Calculated properties

1. OH-terminated α-cristobalite SiO2(101) with 4.9 single Si-OH groups per nm², band of the symmetric C-H stretch of CH3 bonded to Si (3 modes per cell) at the reacting site before the step O-SiMe3* + AlCl3 → O-AlCl2* + SiMe3Cl (earlier: SiMe3(NMe2) binds at O-H and loses NMe2 as HNMe2), slab model with a cell area of 1.6 nm²: rev-vdW-DF2 (remark: such values missed their lab check in r2SCAN+rVV10) intensity-weighted centroid of the harmonic frequencies 2931 cm-1
2. Si(100)-(2×1), with one H on each dimer atom, band of the antisymmetric C-H stretch of CH3 bonded to C (the lower in wavenumber of 2 such; 4 modes per cell) at the reacting site after the step Si-H* + Ir(acac)3 → Si-Ir(acac)2* + Hacac, 1.2 nm² cell: DFT (PBEsol) (remark: the product may have lower forms) intensity-weighted centroid of the harmonic frequencies 3022 cm-1
3. wurtzite GaN in P63mc, In on Ga's site next to Si on Ga's site, charge +1, C1 symmetry, local vibrational mode: the 4th highest of 7, mainly a stretch of N-Si: DFT (r2SCAN) (remark: may lie within the host's longitudinal optical band) ν_harm 763 cm-1, harmonic wavenumber for ²⁸Si → ³⁰Si isotopic substitution at the Si atom of the defect 759 cm-1, harmonic wavenumber after ¹⁴N → ¹⁵N isotope substitution at an N site 1.79 Å from the defect Si atom 751 cm-1
4. Ru(0001) with 0.25 ML of O in hcp hollows, (2×2), band of the antisymmetric C-H stretch of CH3 bonded to Si (6 modes per cell) at the reacting site after the step SiMe3(NMe2) → SiMe3* + NMe2*, slab model with a cell area of 1.0 nm²: r²SCAN+rVV10 (remark: such values missed their lab check in r2SCAN+rVV10; the product may have lower forms) intensity-weighted centroid of the harmonic frequencies 3090 cm-1, Morse-corrected vibrational frequency 2962 cm-1, harmonic wavenumber ν̃ of the deuterated analogue (D instead of H) 2285 cm-1
5. 3C-SiC, boron–boron complex (B_Si–B_Si), 3C polytype, charge 0, Cs symmetry, local vibrational mode: the 2nd highest of 4, mostly of atoms other than the defect's B and B, in a phonon gap: RPBE at r²SCAN's lattice (remark: its lab check passed, but had no case like this) ν_harm 716 cm-1
6. cubic Y2O3 in Ia-3, Ge on Y's site next to Si on Y's site, charge +2, C1 symmetry, local vibrational mode: the 3rd highest of 4 found about its light atoms: PBEsol at r²SCAN's lattice (remark: its lab check passed, but had no case like this) ν_harm 730 cm-1
7. hydroxylated α-Al2O3(0001), with 15.3 bridging OH per nm², band of the Hf-O stretch of O bonded to two Al and Hf (mixed with the Al-O stretch of O bonded to two Al and Hf; one mode per cell) at the reacting site after the step O-HfCl3* + H2O → O-HfCl2(OH)* + HCl (earlier: HfCl4 binds at O-H and loses Cl as HCl), 1.4 nm² cell: r²SCAN+rVV10 (remark: such values missed their lab check in r2SCAN+rVV10; the product may have lower forms) ν̃_harm 772 cm-1, harmonic wavenumber ν̃ of the deuterated analogue (D instead of H) 767 cm-1
8. β-Si3N4(0001) functionalized with NH2 at 6.0/nm² and NH at 6.0/nm², band of the Si-N stretch of NH2 bonded to Hf and Si (mixed with the motion of the slab's own bonds; 5 modes per cell) at the reacting site before the step N-HfCl3* + NH3 → N-HfCl2(NH2)* + HCl (earlier: HfCl4 binds at N-H and loses Cl as HCl), slab model with a cell area of 1.5 nm²: rev-vdW-DF2 (remark: such values missed their lab check in r2SCAN+rVV10) intensity-weighted centroid of the harmonic frequencies 771 cm-1
9. hydroxylated monoclinic HfO2(-111) with terminal and bridging OH densities of 2.3 and 2.3 nm⁻² respectively, gain peak (mostly the wag of CH2 bonded to C and Si) in the infrared difference spectrum (after less before, reacting groups only, field normal to the surface, 20 cm-1 line width) of the step O-H* + Si(nPr)Cl3 → O-Si(nPr)Cl2* + HCl, slab model with a cell area of 1.3 nm²: r²SCAN+rVV10 (remark: such values missed their lab check in r2SCAN+rVV10; the product may have lower forms) ν̃_harm 1215 cm-1
10. amorphous InGaZnO4 with 6.9 OH per nm², band of the O-H stretch of OH bonded to two Zn (one mode per cell) at the reacting site after the step O-H* + O-SiH2(NHtBu)* → (O)2SiH2* + tBuNH2 (earlier: SiH2(NHtBu)2 binds at O-H and loses NHtBu as tBuNH2), 1.2 nm² cell: DFT (PBEsol) (remark: such values missed their lab check in r2SCAN+rVV10; one small patch, and a learned potential made the glass; the product may have lower forms) ν̃_harm 3646 cm-1